DFT results

a shorted capacitor of polar (Pca21) ZrO2 (111) between Co(0001) electrodes, 6 cation planes thick, hcp Co strained to fit the film, abrupt single-domain model, polarization counted from cubic fluorite, at the interface that the polarization points away from by r2SCAN+rVV10 (remark: not checked against measurements; an electrode reconstructed) → surface density of contacts between the film's O and the electrode's Co 13.1 per nm², shortest contact distance between film O and electrode Co atoms 1.97 Å, interatomic distance averaged over O(film)···Co(electrode) contacts 2.08 Å, surface density of contacts between the film's Zr and the electrode's Co 28.4 per nm², shortest contact distance between film Zr and electrode Co atoms 2.92 Å, interatomic distance averaged over Zr(film)···Co(electrode) contacts 3.19 Å